{"formula": "the gas-phase addition MoO2(acac)2 + HI → MoO(acac)2(OH)I", "case": "acac: acetylacetonate", "xc": "transition-state theory with Eckart tunneling on ωB97M-V//ωB97X-D3(BJ)", "remark": "not checked against measurements; may be far slower at low pressure", "log10(k_∞/cm³ molecule⁻¹ s⁻¹) at 100 °C": -23.3, "log10(k_∞/cm³ molecule⁻¹ s⁻¹) at 200 °C": -21.4, "log10(k_∞/cm³ molecule⁻¹ s⁻¹) at 300 °C": -20.1, "log10(k_∞/cm³ molecule⁻¹ s⁻¹) at 400 °C": -19.2}
{"formula": "amorphous InZnO_x (In/Zn = 1/1)", "case": "Zn atom (neighbours O at 1.97, 1.99, 2.01 and 2.13 Å; nearest metal Zn at 2.85 Å; 2.23 Å from the defect) at interstitial H (charge +1; as a hydroxyl; nearest metals Zn at 2.2 Å, In at 2.6 Å, In at 2.7 Å, In at 2.7 Å and In at 2.9 Å)", "xc": "LAK ΔSCF on r²SCAN geometries", "remark": "not checked against measurements; a learned potential made the glass; without the cell's charged background, about 0.2 eV higher per unit of positive charge", "Zn 2p core-level binding energy shift relative to the Zn average in the defect-free film [eV]": 0.38}
{"formula": "2H-MoS2", "sg": "P6_3/mmc", "case": "F substitutional on S next to a Ti substitutional on Mo (FS–TiMo), 2H stacking, cell parameters taken from experiment, defect charge -1", "xc": "DFT (r2SCAN)", "remark": "such values missed their lab check, which had only other elements", "initial-state shift in S 2p core-electron binding energy (ΔCEBE) from its perfect-crystal value, for a single atom 2.3 Å from the defect center [eV]": -0.87, "initial-state contribution to the Mo 3d XPS binding-energy shift from the pristine crystal, averaged over 2 atoms 2.5 Å from the defect centre [eV]": -0.23, "initial-state contribution to the S 2p XPS binding-energy shift from the pristine crystal, averaged over 2 atoms 2.6 Å from the defect centre [eV]": -0.94, "initial-state contribution to the S 2p XPS binding-energy shift from the pristine crystal, averaged over 2 atoms 3.2 Å from the defect centre [eV]": -0.91, "initial-state shift in Mo 3d core-electron binding energy (ΔCEBE) from its perfect-crystal value, for a single atom 3.3 Å from the defect center [eV]": -0.54, "initial-state shift in Mo 3d core-electron binding energy (ΔCEBE) from its perfect-crystal value, for a single atom 3.4 Å from the defect center [eV]": -0.53}
{"formula": "wurtzite AlN", "sg": "P63mc", "case": "Hf on Al's site next to a vacancy of Al, charge -1, spin 1/2, about C1 symmetry, nucleus: Hf with 5 N at 1.93 to 2.54 Å, part of the defect, 4.3 Å from the atom with the most spin", "xc": "r²SCAN on HSE06 geometries", "remark": "the isotropic part lacks core polarization", "A_iso(¹⁷⁷Hf) [MHz]": -0.27, "axial part (A∥ − A_iso)/2 of the ¹⁷⁷Hf hyperfine tensor [MHz]": 0.14}
{"formula": "cubic Ga7AlAs8", "sg": "F-43m", "case": "Pb substitutional on Ga (PbGa), chemically ordered alloy, 4a site, 4 As neighbors, mean bond length 2.46 Å", "xc": "hybrid DFT (HSE06)", "shortest Pb–As bond length, q = +1 [angstrom]": 2.64, "lead displacement from the lattice site in the +1 charge state [angstrom]": 0.04, "shortest Pb–As bond length, q = 0 [angstrom]": 2.70, "lead displacement from the lattice site in the 0 charge state [angstrom]": 0.04}
{"formula": "4H-SiC", "sg": "P6_3mc", "case": "vanadium substitutional on Si next to H in an interstitial position, Si_k site, net magnetic moment 0 μB when the charge is +2 and 1 μB when it is +1", "xc": "HISS", "remark": "such barriers missed their lab check, and real ones can be far lower", "classical barrier for hole capture at charge state +1 (configuration-coordinate diagram) [eV]": 0.00, "Marcus hole-capture barrier, q = +1 [eV]": 0.00}
{"formula": "amorphous InZnO_x (In/Zn = 1/3)", "case": "Zn atom (bonded to 4 O; 2.96 Å from the defect) at an O vacancy (charge 0; the missing O was bonded to 1 In and 3 Zn; nearest metals Zn at 1.5 Å, Zn at 1.5 Å, In at 2.1 Å, Zn at 2.5 Å and Zn at 3.0 Å)", "xc": "DFT (r2SCAN)", "remark": "such values missed their lab check; a learned potential made the glass; it may ionize in a larger cell", "⁶⁷Zn quadrupolar coupling constant C_Q [MHz]": 32.1, "asymmetry parameter of the nuclear quadrupole interaction": 0.16}
{"formula": "ZnO", "case": "P substitutional on O (PO), total magnetization (μB): 1 for q = 0, 0 for q = -1", "xc": "r²SCAN + one-dimensional multiphonon theory with HSE06 coupling", "remark": "other routes probably dominate; such values missed their lab check badly, and real capture can be far faster", "electron capture cross section by direct multiphonon emission at room temperature for the defect in charge state 0 [cm²]": 1.1e-18}
{"formula": "hydrogen adatom on iridium (110)", "xc": "transition-state theory on RPBE with PBEsol's prefactor", "remark": "the same calculation in r2SCAN+rVV10 missed its lab check on barriers", "k_hop per path along the easiest direction (T = 25 °C) [s⁻¹]": 1.4e+11, "k_hop per path along the easiest direction (T = 100 °C) [s⁻¹]": 3.7e+11}
{"formula": "Zn2SnO4", "sg": "P4122", "case": "B on O's site, on the 8d site with 2 Zn + 2 Sn neighbours at a mean 2.11 Å, with the pure elements as reservoirs", "xc": "r²SCAN with HSE06 band edges", "remark": "a lower state may be missing; not checked against measurements", "E_form (E_F at midgap) [eV]": 1.50, "most stable charge state with the Fermi level at midgap [e]": 3}
{"formula": "amorphous InGaO_x (In/Ga = 1/1)", "case": "In atom (bonded to 6 O; 2.85 Å from the defect) at an O vacancy with one H 3.0 Å away (charge +1; as H on metal; the missing O was bonded to 2 In and 2 Ga; the metals nearest to the vacant site are In at 2.2 Å, Ga at 2.4 Å, Ga at 2.4 Å, In at 2.8 Å and Ga at 3.4 Å)", "xc": "LAK on r²SCAN geometries", "remark": "such values missed their lab check, which had only other elements; a learned potential made the glass", "quadrupole coupling constant C_Q of ¹¹⁵In [MHz]": -299}
{"formula": "bare Cu(111)", "case": "surface Cu atom (bonded to 9 Cu, and to C of the adsorbate; 0.1 Å above the adsorbate-free surface's top heavy atom; one of 6 alike) beside the adsorbed product of the step AlMe2* → AlMe* + Me* (earlier: AlMe3 monomer dissociates at its bond to Me), coverage 1.14 per nm²", "xc": "r²SCAN on r²SCAN+rVV10 geometries", "remark": "the product may have lower forms", "Bader charge on Cu in the ground state [e]": 0.13, "Bader charge of Cu with the core hole (hole charge included) [e]": 0.63, "full span of initial-state Cu 2p3/2 XPS shifts within the set of like atoms (highest − lowest) [eV]": 0.12}
{"formula": "solid La(C11H21Si2)3 (C11H21Si2 has SMILES C[Si](C)(C)c1cc[c-]([Si](C)(C)C)c1)", "case": "molecular crystal, sp. gr. P21/c, Z(primitive) = 4, assumed isotypic with the Y analogue", "xc": "rev-vdW-DF2", "ρ_calc [g/cm3]": 1.222, "unit-cell length along the unique axis [angstrom]": 13.724}
{"formula": "Ge on Si's site near the interface of HfO2/SiO2 on Si(001)", "case": "1.2 Å into the amorphous SiO2 from interface 2, the first interface of SiO2 with HfO2, at a site bonded to 4 O, Fermi level at the VBM of Si, against Ge and Si", "xc": "DFT (r2SCAN)", "remark": "one site in one model; not checked against measurements", "defect formation energy in charge state 0 [eV]": 3.74}
{"formula": "HfZrO4", "sg": "P2_1", "case": "Na substitutional on Zr (NaZr), atomically ordered alloy", "xc": "DD-RSH-CAM", "E(1-/1+) - E_VBM [eV]": 1.95, "E_CBM - E(1-/1+) [eV]": 4.77}
{"formula": "monoclinic HfO2", "sg": "P2_1/c", "case": "Al substitutional on Hf next to Cu in an interstitial position (Al_Hf–Cu_i), charge -1, spin 1/2, about C1 symmetry, nucleus: Cu with 2 O at 1.92 to 1.95 Å, 1 Al at 2.53 Å and 3 Hf at 2.60 to 2.84 Å, part of the defect and with the most spin", "xc": "hybrid DFT (HSE06)", "remark": "transition-metal guests' couplings missed their lab check; this charge is never the stable one", "principal value of A(⁶³Cu) closest to zero [MHz]": 1727, "⁶³Cu hyperfine A-tensor eigenvalue with the second-largest absolute value [MHz]": 1757, "largest-magnitude principal ⁶³Cu HFCC [MHz]": 1896, "core-electron part A_1c of the ⁶³Cu contact hyperfine coupling [MHz]": 9.04}
{"formula": "polar orthorhombic (Pca21) Hf0.5Zr0.5O2 with Sc on 12.5% of the cation sites and compensating vacancies on 3.12% of the O sites", "case": "(111) film at 0% biaxial strain, one quasi-random Hf14Zr14Sc4O62 cell, uniform polarization reversal with the polar and spacer layers swapping roles", "xc": "DFT-PBEsol", "remark": "the same calculation in r2SCAN+rVV10 missed its lab check; real films switch at far lower fields", "intrinsic coercive field from max. dE/dP along the path, forward switching [MV/cm]": 6.7, "intrinsic coercive field from the maximum slope of the switching path, backward [MV/cm]": 3.7}
{"formula": "amorphous GaZnO_x (Ga/Zn = 1/2)", "case": "O atom (bonded to 1 Ga and 2 Zn; 3.47 Å from the defect) at interstitial H (charge -1; as H on metal; nearest metals Zn at 1.6 Å, Zn at 1.7 Å, Ga at 2.5 Å, Zn at 2.9 Å and Zn at 2.9 Å)", "xc": "DFT (r2SCAN)", "remark": "such values missed their lab check; a learned potential made the glass; usually not the lowest form at this charge; includes a lasting rearrangement of the glass", "¹⁷O C_Q [MHz]": 4.77, "asymmetry parameter of the nuclear quadrupole interaction": 0.40}
{"formula": "amorphous In-Ga-Zn oxide (In:Ga:Zn = 5:1:6)", "case": "O atom (bonded to 2 In and 2 Zn; 2.90 Å from the defect) at an O vacancy holding two H (charge 0; as two H on metals; the missing O was bonded to 1 In and 2 Zn; nearest metals Zn at 1.9 Å, In at 2.1 Å, Zn at 2.1 Å, Zn at 2.8 Å and Zn at 3.0 Å)", "xc": "DFT (r2SCAN)", "remark": "such values missed their lab check; a learned potential made the glass; includes a lasting rearrangement of the glass", "¹⁷O C_Q [MHz]": 1.55, "asymmetry parameter of the nuclear quadrupole interaction": 0.75}
{"formula": "reaction N2H4* → 2 NH2* on Ru(0001) precovered with 1.3 hfac per nm²", "case": "1.59 nm² cell, hfac: hexafluoroacetylacetonate", "xc": "harmonic transition-state theory on r²SCAN+rVV10//rev-vdW-DF2", "remark": "the same calculation in rev-vdW-DF2 missed its lab check on clean surfaces' barriers", "log10 of the forward rate coefficient in s⁻¹ at 200 °C": 6.7, "log10 of the forward rate coefficient in s⁻¹ at 300 °C": 7.9, "log10 of the forward rate coefficient in s⁻¹ at 400 °C": 8.8, "log10(k_rev/s⁻¹) at 300 °C, per site at unit coverages": -2.9}
{"formula": "amorphous InGaZnO4 with a low mass density of 4.75 g cm⁻³", "case": "O atom (of a hydroxyl; neighbours Ga at 1.89 Å (which has 4 O), In at 2.17 Å (5 O); H at 0.977 Å; 0.98 Å from the defect) at interstitial H (charge +1; as a hydroxyl; nearest metals Ga at 2.5 Å, Ga at 2.7 Å, In at 2.8 Å, Ga at 3.3 Å and Ga at 3.9 Å), 1 eV line broadening, absolute energy scale set by the measured peak of ZnO", "xc": "LAK with a full core hole on r²SCAN geometries", "remark": "not checked against measurements; a learned potential made the glass; includes a lasting rearrangement of the glass", "O K-edge XANES peak height (absolute cross section, peak 1 of 3) [Mb]": 1.15, "O K-edge XANES peak height (absolute cross section, 2nd of 3 peaks) [Mb]": 1.06, "photoabsorption cross-section σ at the 3rd of 3 O K-edge peaks [Mb]": 0.41}
{"formula": "Er-doped tetragonal (P42/nmc) Hf0.5Zr0.5O2 with Er on 6.25% of cation sites and compensating vacancies on 1.56% of O sites", "case": "lattice-matched to the polar phase's (111) plane under 0% biaxial strain, own minimum-energy orientation, cation disorder from a single Hf15Zr15Er2O63 SQS", "xc": "r²SCAN+rVV10", "average in-plane normal stress, (σ_1 + σ_2)/2, tension positive [GPa]": 0.2}
{"formula": "θ-Al2O3", "sg": "C2/m", "case": "Mg on Al's site next to interstitial H, charge +1, spin 1/2, on the Al site with 6 O at a mean 1.93 Å, about C1 symmetry, nucleus: O with 2 Al at 1.73 Å and 1 Mg at 1.94 Å, 2.82 Å from the atom with the most spin", "xc": "hybrid DFT (HSE06)", "remark": "HSE06, which gave the structure, may spread the hole too far", "¹⁷O HFC principal value A_ii (lowest in magnitude) [MHz]": 0.45, "¹⁷O principal hyperfine coupling constant (middle by magnitude) [MHz]": 0.52, "largest-magnitude principal value of the ¹⁷O hyperfine tensor [MHz]": -15.3, "core correction A_1c to the ¹⁷O Fermi-contact hyperfine coupling [MHz]": 4.12}
{"formula": "layered hexagonal (held flat) ZnO with Li on 16.7% of the cation sites and Y on 16.7% of the cation sites", "case": "stress-free, one quasi-random Zn32Li8Y8O48 cell", "xc": "DFT-PBEsol", "remark": "not checked against measurements", "energy referenced to the wurtzite polymorph [meV per formula unit]": 63.2}
{"formula": "SiF4 adsorbed on an IrSi(011) slab (axes b < a < c), Si-terminated and precovered with 10.2 F per nm²", "case": "surface cell area 1.57 nm²", "xc": "rev-vdW-DF2", "remark": "this method missed its lab check on clean surfaces; the surface itself rearranges; the layer rearranges into a lower form than its reference; the layer has a lower arrangement that the search missed; the search may have missed a lower arrangement of the layer; may include a further rebuilding of the surface", "E_ad (negative = bound) [eV]": -0.19, "change in adsorption energy relative to the clean surface (positive = weaker binding) [eV]": 0.05}
{"formula": "gamma-InSe", "sg": "R3m", "case": "Sn substitutional on Se (SnSe), 3a site, CN = 3 (In), d_avg = 2.65 Å", "xc": "hybrid DFT (HSE06)", "remark": "a charge may not be stable", "E(0/2+) - E_VBM [eV]": 0.15, "E_CBM - E(0/2+) [eV]": 1.00}
{"formula": "reaction Al(CH3CH(CH2)CH3)3F* + ZrF3* → Al(CH3CH(CH2)CH3)2F* + Zr(CH3CH(CH2)CH3)F3* on Al-terminated D023-ZrAl3(110)", "xc": "rev-vdW-DF2", "remark": "the barrier may be too low, as DFT didn't follow the whole path", "length of the breaking Al-C bond in the transition state [angstrom]": 2.09, "C···Zr distance in the TS geometry (bond making) [angstrom]": 2.78, "TS imaginary mode frequency with a frozen slab (absolute value) [cm-1]": 36, "Bader charge on the adsorbate in the transition state (net) [e]": -1.94, "zero-point vibrational energy correction to the forward reaction barrier [eV]": 0.00}
{"formula": "beta-Si3N4", "sg": "P63/m", "case": "Re on Si's site, charge 0, spin 1/2, about Cs symmetry, nucleus: Si with 4 N at 1.72 to 1.73 Å, 5.28 Å from the atom with the most spin, mean of 2 alike", "xc": "hybrid DFT (HSE06)", "remark": "the isotropic part lacks core polarization", "A_iso(²⁹Si) [MHz]": -2.51, "²⁹Si anisotropic HFCC A_aniso (A∥ = A_iso + 2A_aniso) [MHz]": -0.29}
{"formula": "gas-phase dissociative ionization e⁻ + WO2(NEt2)2 → WO2(NEt2)⁺ (rearranged) + NEt2 + 2 e⁻", "xc": "ωB97M-V//ωB97X-D3(BJ)", "remark": "not checked against measurements", "minimum energy thermochemically required for the reaction at 0 K [eV]": 11.85}
{"formula": "OH adsorbed on Rh(211) precovered with 9.4 CO per nm²", "case": "1.07 nm² cell", "xc": "rev-vdW-DF2", "q_ads (Bader) [e]": -0.35, "work function change upon adsorption, ΔΦ [eV]": -0.06, "maximum harmonic vibrational wavenumber of the adsorbate [cm-1]": 3517}
{"formula": "reaction of the HF2⁻ anion with Sn(OH)3–OSn(OH)3 (model compound for SnO2) that cleaves the Sn–O linkage in water", "case": "2 additional explicit waters, etchant concentration 1 mol/L, via initial coordination of the entering group to the metal", "xc": "ωB97M-V/SMD//B3LYP-D4", "remark": "this method missed its lab check; includes the metal's uptake of water; the metal may hold too few waters; forms with a further bridge, which can be much lower, were left out", "E_elec(RC) rel. to isolated reactants [kJ/mol]": -110.9, "E_elec rel. to isolated reactants (TS1, Sn-F formation/H transfer) [kJ/mol]": -101.2, "electronic energy of the 1st intermediate (target bond intact, non-water ligand added to the metal) minus the sum of the electronic energies of the isolated reactants [kJ/mol]": -171.5, "electronic energy at the second saddle point (forming Sn···F bond) with the separated reactants taken as zero [kJ/mol]": -155.7, "E_el(INT2) − E_el(separated reactants) with the bond intact and a new non-H2O ligand on the metal [kJ/mol]": -224.5, "electronic energy ΔE of the third TS (rupture of the Sn–O bond) measured from the isolated reactants [kJ/mol]": -173.2}
{"formula": "Si0.5Ge0.5(100)-(2×1), with one Cl on each dimer atom", "case": "Cl atom (in CH3AlCl; bonded to Al) of reacted AlMe2Cl (split into CH3AlCl2 (with Cl from the slab, on Cl) and CH3 (on Si)), coverage 0.82 per nm²", "xc": "r²SCAN ΔSCF on r²SCAN+rVV10 geometries", "remark": "its lab check passed, but had no case like this; one random arrangement of the alloy; other products may be lower", "BE(Cl 2p3/2) relative to E_vac of the surface prior to adsorption (single-line experimental calibration) [eV]": 204.22}